Simulation summary

CuInSe2(101)/AgScO2(0001) stack by r2SCAN+rVV10 => ideal work of separation (W_sep) 1.48 J/m^2, closest atomic contact across the interface 2.10 angstrom, interface dipole Δ 1.84 eV